Task: estimate the PBEsol ΔSCF on r²SCAN+rVV10 geometries result for an O atom (bonded to C and Hf, and to Si of the surface; O-C 1.44 Å, O-Hf 2.14 Å, O-surface Si 1.75 Å) of intact adsorbed Hf(OMe)4 on dried amorphous SiO2, with strained, exposed Si and 1.4 free OH per nm² (coverage 0.69 per nm²) (remark: its lab check passed, but had no case like this; one small patch, and a learned potential made the glass; the surface is metastable, as it has a lower form; at best metastable, as a reacted form is lower).
Answer: O 1s core ionization energy (relative to the vacuum level of the surface with no adsorbate, calibrated using one experimental peak) 539.44 eV and ΔBE(O 1s) vs. the substrate peak 1.26 eV

Q: What does r²SCAN+rVV10 give for the band of the Si-H stretch of SiH bonded to Ge and two Si (one mode per cell) at the reacting site after the step AsH3(g) → AsH2* + H* (at the two atoms of one dimer (bare Si and bare Si)) on clean Si0.5Ge0.5(001)-2×1 (2.5 nm² supercell) (remark: the product may have lower forms)?
A: The average bond length for the stretching mode is 1.491 Å and the Cartesian force constant of the bonded pair projected onto the bond axis is 16.2 eV/Å².

Q: What does HISS give for a vacancy of N next to a vacancy of Si in beta-Si3N4 [P63/m] (on the N site with 3 Si neighbours at a mean 1.73 Å, net spin 1 μB at charge -2 and 0 μB at charge -3) (remark: one charge is never the lowest (negative U); such values missed their lab check)?
A: The classical (Franck-Condon) emission energy for radiative electron capture at charge -2 is 2.67 eV, the vertical optical ionization energy, electron to the conduction band, initial charge state -3 is 4.63 eV, the vertical photoluminescence energy for hole capture at charge -3 is 1.99 eV and the vertical optical transition energy for hole ionization at q = -2 is 3.96 eV.

Task: estimate the rev-vdW-DF2 result for C adatom on Ir(111) precovered with 7.8 CH per nm² (1.03 nm² surface supercell).
Answer: smallest bond length between C of the adsorbate and Ir of the surface 1.92 Å

Task: estimate the r²SCAN ΔSCF on r²SCAN+rVV10 geometries result for a Cl atom (in Cl3MoO; bonded to Mo, and to Mo of the surface; one of 2 alike) of reacted MoOCl4 (split into Cl3MoO (on Mo and O) and Cl (on Mo)) on Mo(110)-(2×1)-O (θ = 1/2, 3-fold hollow sites) (adsorbed at an areal density of 0.89/nm²) (remark: its lab check passed, but had no case like this; other products may be lower).
Answer: BE(Cl 2p3/2) relative to the Fermi edge with single-line experimental calibration 198.56 eV

Task: estimate the r²SCAN + a Boltzmann size-effect model result for β-WB (single-crystalline, (100) top surface, I ∥ [001], specularity parameter p = 0 at all surfaces) (remark: not checked against measurements; its bulk resistivity comes from a calculation that missed its lab check).
Answer: electrical resistivity at T = 295 K for a square cross-section interconnect line with 5 nm width 22.5 μΩ·cm, electrical resistivity at T = 295 K for a square cross-section interconnect line with 10 nm width 16.6 μΩ·cm and electrical resistivity at T = 295 K for a square cross-section interconnect line with 20 nm width 13.6 μΩ·cm

Q: What does r2SCAN give for layered hexagonal (held flat) AlN with Gd on 8.33% of the cation sites (clamped to the wurtzite phase's (0001) plane at 0% biaxial strain, one quasi-random Al44Gd4N48 cell) (remark: not checked against measurements)?
A: The relative energy with respect to the wurtzite film is 428.3 meV per formula unit.

Task: estimate the r²SCAN on r²SCAN+rVV10 geometries result for an F atom (bonded to 3 Hf of the surface) of reacted F2 (split into 2 × F (on Hf)) on clean m-HfO2(-111) (adsorbed at an areal density of 0.76/nm²) (remark: other products may be lower).
Answer: F Bader charge (ground state) -0.77 e, QTAIM charge of F in the presence of the core hole, including the hole's charge -0.01 e and extra electrons in the adsorbate's Bader volumes with the core hole relative to the ground state (overestimate of charge transfer) 0.24